An In atom (bonded to 6 O; to 5 O without the defect; 3.99 Å from the defect) at interstitial H (charge -1; as H on metal; nearest metals Zn at 1.7 Å, In at 2.2 Å, In at 2.2 Å, Ga at 2.9 Å and In at 3.3 Å) in InGaZnO4 in a low-density amorphous state at 4.75 g/cm³ was studied in LAK on r²SCAN geometries (remark: such values missed their lab check, which had only other elements; a learned potential made the glass; usually not the lowest form at this charge; includes a lasting rearrangement of the glass), where its ¹¹⁵In NMR quadrupolar coupling parameter C_Q equals 281 MHz. Within HSE06 on r²SCAN geometries, an In atom (bonded to 6 O at 2.10 to 2.41 Å) (the lower in coupling of 2 such) in amorphous oxide of In and Ga in the atomic ratio 3:1 (defect-free, melt-quenched sample 4) (remark: such values missed their lab check, which had only other elements; a learned potential made the glass) is found to have a ¹¹⁵In NMR quadrupolar coupling parameter C_Q of -145 MHz. An In atom (bonded to 5 O and 1 H; to 6 O without the defect; 2.27 Å from the defect) at an O vacancy holding one H (charge -1; as H on metal; the missing O was bonded to 3 In and 1 Zn; nearest metals In at 2.2 Å, In at 2.2 Å, Zn at 2.3 Å, In at 2.3 Å and Ga at 3.2 Å) in a-InGaZnO (In:Ga:Zn = 4:2:3) was studied in r²SCAN (remark: such values missed their lab check, which had only other elements; a learned potential made the glass; it may ionize in a larger cell; metals trap two of the electrons, and in HSE06 such forms are almost never as stable as charge +1; the sign means little, as η is near 1), where its ¹¹⁵In NMR quadrupolar coupling parameter C_Q equals -145 MHz and its ηQ equals 0.90. An In atom (bonded to 6 O at 2.10 to 2.45 Å) in a-InGaZnO (In:Ga:Zn = 2:3:1) (defect-free, melt-quenched sample 2) was studied in HSE06 on r²SCAN geometries (remark: such values missed their lab check, which had only other elements; a learned potential made the glass), where its ¹¹⁵In NMR quadrupolar coupling parameter C_Q equals -226 MHz. Within HSE06 on r²SCAN geometries, an In atom (bonded to 6 O; 3.95 Å from the defect) at an O vacancy holding two H (charge 0; as two H on metals; the missing O was bonded to 3 In and 1 Ga; nearest metals Ga at 1.9 Å, In at 2.3 Å, In at 2.3 Å, In at 2.4 Å and In at 3.5 Å) in amorphous In-Ga-Zn oxide (In:Ga:Zn = 5:1:3) (remark: such values missed their lab check, which had only other elements; a learned potential made the glass; the sign means little, as η is near 1) is found to have a ¹¹⁵In NMR quadrupolar coupling parameter C_Q of -139 MHz. An In atom (bonded to 6 O; to 5 O without the defect; 3.78 Å from the defect) at interstitial H (charge -1; as H on metal; nearest metals In at 1.9 Å, In at 2.0 Å, In at 2.8 Å, In at 2.8 Å and In at 3.1 Å) in amorphous In2O3 was studied in r²SCAN (remark: such values missed their lab check, which had only other elements; a learned potential made the glass; usually not the lowest form at this charge; includes a lasting rearrangement of the glass), where its ¹¹⁵In NMR quadrupolar coupling parameter C_Q equals 129 MHz and its ηQ equals 0.49. Within LAK on r²SCAN geometries, an In atom (with a share of the trapped electrons; neighbours O at 2.11, 2.22, 2.22, 2.37 and 2.39 Å; nearest metal Ga at 2.77 Å; 1.86 Å from the defect) at an O vacancy holding one H (charge -1; as H on metal; the missing O was bonded to 1 In and 2 Ga; nearest metals Ga at 1.4 Å, In at 1.9 Å, Ga at 2.1 Å, In at 3.4 Å and Ga at 3.5 Å) in amorphous In-Ga-Zn oxide (In:Ga:Zn = 1:4:1) (remark: such values missed their lab check, which had only other elements; a learned potential made the glass; metals trap two of the electrons, and in HSE06 such forms are almost never as stable as charge +1) is found to have a ¹¹⁵In NMR quadrupolar coupling parameter C_Q of -275 MHz and a ηQ of 0.70. An In atom (bonded to 6 O; 3.22 Å from the defect) at interstitial H (charge -1; as H on metal; nearest metals Zn at 1.6 Å, In at 2.3 Å, In at 2.5 Å, Zn at 2.8 Å and In at 3.1 Å) in amorphous oxide of In and Zn in the atomic ratio 1:2 was studied in HSE06 on r²SCAN geometries (remark: such values missed their lab check, which had only other elements; a learned potential made the glass; the structure isn't a minimum in HSE06; usually not the lowest form at this charge; includes a lasting rearrangement of the glass), where its ¹¹⁵In NMR quadrupolar coupling parameter C_Q equals 223 MHz.